Calculated properties

According to rev-vdW-DF2, an ordered monolayer of the phosphonic acid C2H7O3P (R-PO(OH)2 → RPO3H* + ½ H2, R = ethyl) on clean rhodium (111) surface (3.22 molecules per nm², 1 per cell) has a mean number of bonds to the surface of 2 per molecule and a mean bond length from the molecule's O to the surface's Rh of 2.12 Å.

According to r2SCAN with half a core hole, an O atom (neighbours Ga at 1.81 Å (which has 4 O), Zn at 1.92 Å (4 O), Ga at 1.95 Å (5 O)) in amorphous Ga-Zn-O with Ga:Zn = 1:1 (defect-free, quenched sample 4, 1 eV broadening, energy scale calibrated to ZnO's measured peak) (remark: such values missed their lab check; a learned potential made the glass) has a peak energy of the O K-edge absorption (5th of 5 peaks) of 546.5 eV.

According to DFT (PBEsol), the band of the Mo-O stretch of O bonded to Mo and Ti (mixed with the symmetric Mo-O stretch of O bonded to Mo and two Ti; one mode per cell) at the reacting site after the step MoO2Cl2 → MoO2Cl* + Cl* on bare rutile TiO2(110) (1.1 nm² cell) (remark: such values missed their lab check in r2SCAN+rVV10; the product may have lower forms) has a harmonic wavenumber of 751 cm-1.

At the r2SCAN on HSE06 geometries level, Ca incorporated on the Y sublattice adjacent to Zr incorporated on the Y sublattice in cubic yttrium sesquioxide (Ia-3) (charge +1, spin 1/2, on the Y site with 6 O at a mean 2.28 Å and the Y site with 6 O at a mean 2.28 Å, about C1 symmetry, nucleus: Y with 6 O at 2.17 to 2.54 Å, 2.54 Å from the atom with the most spin) (remark: the isotropic part lacks core polarization) shows an isotropic ⁸⁹Y hyperfine coupling a of 7.96 MHz and an axial ⁸⁹Y hyperfine coupling b (A∥ = a + 2b) of -1.81 MHz.

At the PBE0-D3(BJ) on r2SCAN+rVV10 geometries level, the reaction Ga-O + H2O → Ga-OH + H-O of one molecule with one Ga-O bond in InGaZnO4 in the amorphous state (at one 1.84 Å bond picked as typical, with the attacked Ga bonded to 4 O, and the leaving O to 2 Ga and 1 Zn at angles of 115° and 122° to the bond) (remark: a learned potential made the glass) shows a computed gap of the cell at Γ (before the molecule comes) of 3.34 eV and a computed gap of the cell at Γ (with the molecule beside it, before it reacts) of 3.39 eV.

At the rev-vdW-DF2//r2SCAN+rVV10 level, the reaction N(surface) + 3 HF(g) → 3 F(surface) + NH3(g) on initially clean (100) surface of NbN after 5.2 N per nm² have each been replaced by 3 F (0.78 nm² cell) (remark: not checked against measurements; a rebuilt layer, which a real surface needn't reach; the slab may be too thin) shows a mean reaction energy (from zero up to this coverage) of -2.63 eV and a mean reaction energy (from 2.6 per nm² up to this coverage) of -2.11 eV.

At the RPBE level, carborundum (P63mc) (wurtzite structure, in tension along [2-1-10], other stresses relaxed) (remark: the same calculation in r2SCAN missed its lab check) shows an ideal tensile strength (first peak of the true stress) of 55.4 GPa.

At the DFT (PBEsol) level, the band of the Al-N stretch of NH3 bonded to Al (mixed with the motion of the slab's own bonds; wag of NH2 bonded to Al; 5 modes per cell) on AlN(0001) with 0.75 ML NH2 and 0.25 ML NH3 on the top-layer Al atoms (1.0 nm² cell) (remark: the slab has an unscreened polarization field) shows a harmonic wavenumber (intensity-weighted mean) of 581 cm-1.

According to G₀W₀@r2SCAN + r2SCAN relaxation energies, Pt incorporated on the Ti sublattice in tetragonal barium metatitanate (remark: the perfect host is probably unstable at 0 K; spin-orbit coupling matters here, and is left out; less sure for a partly filled d or f shell; a charge may not be stable; the host's gap is unsure; not converged with the cell's size; not checked against measurements) has a transition level above valence band (+1/0) of 0.52 eV, a transition level above valence band (0/-1) of 2.69 eV and a transition level above valence band (-1/-2) of 2.66 eV.

At the DFT (r2SCAN) level, a freestanding 1.06-nm-thick (100)-oriented thin film of titanium(III) nitride (Fm-3m) (5 atomic layers, with 5.6 O atoms/nm² adsorbed in an ordered layer on the top face) (remark: not checked against measurements; partly reconstructed from the ideal cut) shows an adsorption energy per O atom (against ½ O2, negative if bound, without zero-point energy) of -2.78 eV.

At the r2SCAN ΔSCF on r2SCAN+rVV10 geometries level, an F atom (in C4F4; bonded to C; F-C 1.31 Å; one of 2 alike) of reacted hexafluorobutadiene (split into 2 × F (on Al) and C4F4 (on Al and Ni)) on bare (110) face of NiAl (coverage 1.08 per nm²) (remark: not checked against measurements; other products may be lower) shows a core-level F 1s binding-energy shift (relative to F bonded to C in gaseous C4F6, F-C 1.31 Å, after adding the adsorbate-free surface's work function) of -2.52 eV, an initial-state part of the F 1s shift (relative to F bonded to C in gaseous C4F6, F-C 1.31 Å, after adding the adsorbate-free surface's work function) of -0.15 eV and a final-state (screening) part of the F 1s shift (relative to F bonded to C in gaseous C4F6, F-C 1.31 Å, after adding the adsorbate-free surface's work function) of -2.37 eV.

At the harmonic transition-state theory on RPBE//rev-vdW-DF2 level, dissociation of adsorbed MoBr into adsorbed Mo and Br on Si-terminated Mo3Si(110) precovered with 14.8 Si per nm² (1.35 nm² cell) (remark: the surface itself rearranges; the layer has a lower arrangement that the search missed; the layer rearranges into a higher form than its reference, and a lower one may exist) shows a log10 of the forward rate constant in s⁻¹ (200 °C) of 5.3, a log10 of the forward rate constant in s⁻¹ (300 °C) of 6.5, a log10 of the forward rate constant in s⁻¹ (400 °C) of 7.3 and a log10 of the backward rate constant in s⁻¹ (300 °C, per site at unit coverages) of 12.0.

According to a mean-field microkinetic model on optB88-vdW//rev-vdW-DF2 (worse than guessing on published processes), the W((CH3)3CN)2(N(CH3)2)2/purge/B2H6/purge sequence for thermal ALD of W on W(110) (doses: 10 Pa for 2 s then 100 Pa for 10 s, with 5 s purges) (remark: this model missed its lab check; the model has no sink for the precursor's carbon, so any that stays limits growth; no growth of W, with solid BN favoured; that may be false, as this functional puts deposition too far uphill) has a net W growth per cycle (100 °C) of 0.00 atoms/nm².

At the harmonic transition-state theory on optB88-vdW//rev-vdW-DF2 level, the reaction Ir(C2H4)2(Cp)* → Ir(C2H4)(Cp)* + C2H4* on Ir(211) precovered with 5.5 H per nm² (1.82 nm² cell) (remark: the same calculation in rev-vdW-DF2 missed its lab check on clean surfaces' barriers; an adsorbate's ring lies on the surface, and has nearly left its metal; may be too fast, as any rise to the separated fragments isn't counted) shows a log10 of the forward rate constant in s⁻¹ (200 °C) of 8.9, a log10 of the forward rate constant in s⁻¹ (300 °C) of 9.7 and a log10 of the forward rate constant in s⁻¹ (400 °C) of 10.2.

At the DFT (r2SCAN) level, the •Si≡O3 defect near the interface of SiO2 on Si-strained Si0.75Ge0.25(001) (3.6 Å into the amorphous SiO2 from interface 2, total charge 0, reaction: Si-H + NH3 → Si-NH2 + H2) (remark: one path at one site in one model; the products have a lower arrangement; not checked against measurements) shows an energy of the final state relative to the neutral passivated site alone and NH3 in the gas of -0.30 eV.

According to rev-vdW-DF2, HCOO(ad) on a Mo(110) slab preloaded with 2.3 acac ligands per nm² (1.75 nm² cell, acac: acetylacetonate) (remark: the layer has a lower arrangement that the search missed) has a net Bader charge on the adsorbate of -1.27 e, a work function change on adsorption of -0.15 eV and a highest harmonic wavenumber of the adsorbate of 2965 cm-1.

According to RPBE//r2SCAN+rVV10, the etch step (*N)SiF3 + HF(g) + HF(g) → *NH + HF(g) + SiF4(g) (HF breaking the last Si-N back bond, with a second HF as the proton's relay; once the site has reacted with 2 HF) on amorphous Si3N4 functionalized with NH2 (4.3/nm²) and NH (4.3/nm²) (at the Si that starts bonded to F at 1.57, F at 1.58, F at 1.59 and N at 1.68 Å, whose 1.68 Å bond breaks, 1.16 nm² cell) (remark: r2SCAN+rVV10 missed its lab check on barriers; a barrierless path may exist; a higher saddle may lie on the way; its edge-sharing tetrahedra may be unusually reactive; one patch of a glass that a learned potential made; one site of one small amorphous model; the by-product is still bonded; the reference surface relaxed to a lower form; the saddle covers only a later part of the step; the saddle covers only part of the step; the surface is metastable, as it has a lower form) has a reverse barrier (from the adsorbed products) of 0.59 eV.

At the rev-vdW-DF2 level, one magnesium atom incorporated substitutionally on the silicon sublattice of TiSi2 (C54 phase) 2.8 Å below the Si/Ti-terminated (131) surface (axes a < b < c) (remark: this method missed its lab check on pure metals) shows a substitution energy (Mg taken from solid Mg, Si returned to solid Si) of 1.50 eV and a segregation energy (from the like site 4.6 Å deep, negative if this site is favored) of -0.02 eV.

At the RPBE ΔSCF on r2SCAN+rVV10 geometries level, a Si atom (bonded to 3 Cl and Si) of intact adsorbed Si2Cl6 on bare Al(111) surface (coverage 0.91 per nm²) (remark: not checked against measurements; partly dissociated, with a bond stretched by over 18%; at best metastable, as a reacted form is lower) shows a core-level Si 2p3/2 binding-energy shift (relative to Si bonded to 3 Cl and Si in gaseous Si2Cl6, after adding the adsorbate-free surface's work function) of -2.74 eV.

According to CCSD(T)//ωB97X-D3(BJ), the exchange reaction SiH2I2(g) + Al(C2H5)3(g) → SiH2ICH2CH3(g) + Al(C2H5)2I(g) (remark: not checked against measurements) has a reaction enthalpy at 298 K of -105.9 kJ/mol.

At the PBEsol on r2SCAN geometries level, the recoil ejection of SiF(OH) from the surface of α-cristobalite SiO2(101) with 4.9 F per nm², further modified by adding HF (0.6 per nm²) (kick along the outward normal to the group SiF(OH) as a whole, which has 2 Si-O bonds to the surface and whose Si lies 1.47 Å below the highest atom, 1.63 nm² cell at 0 K) (remark: not checked against measurements) shows a frozen-atom removal energy (to take neutral SiF(OH) far away with every atom frozen) of 10.65 eV.

According to LAK on r2SCAN geometries, an O atom (bonded to 3 Ga; 2.02 Å from the defect) at an O vacancy (charge 0; the missing O was bonded to 3 Ga; nearest metals Ga at 1.4 Å, Ga at 1.7 Å, Ga at 2.4 Å, Zn at 3.4 Å and Zn at 3.7 Å) in amorphous Ga-Zn-O with Ga:Zn = 1:2 (remark: such values missed their lab check; a learned potential made the glass; includes a lasting rearrangement of the glass) has a quadrupole coupling C_Q of ¹⁷O of 5.08 MHz.

At the PBE0-D3(BJ) on r2SCAN+rVV10 geometries level, one Ar atom in Y2Si2O7 in the amorphous state (remark: not checked against measurements; a learned potential made the glass) shows a solution energy at the lowest site (from the free gas, negative if bound, median over 5 cells) of 0.52 eV.

At the HSE06 on r2SCAN geometries level, V-substituted 3C-SiC (F-43m) at a doping level of 1.5×10²¹ atoms/cm³ (3.12% of C lattice positions) (periodic array of neutral dopants, at the undoped r2SCAN lattice, site symmetry 3m, no spin-orbit coupling) (remark: not checked against measurements; the valence band edge is ill-defined) shows a computed mean energy of the lowest minority-spin impurity band in the gap (above the valence band edge) of 0.79 eV, a computed bottom of the lowest minority-spin impurity band in the gap (above the valence band edge) of 0.71 eV, a computed top of the lowest minority-spin impurity band in the gap (above the valence band edge) of 1.07 eV, a filling of the lowest minority-spin impurity band in the gap of 100 %, a share on V of the lowest minority-spin impurity band in the gap of 40 % and a share on V's neighbors of the lowest minority-spin impurity band in the gap of 27 %.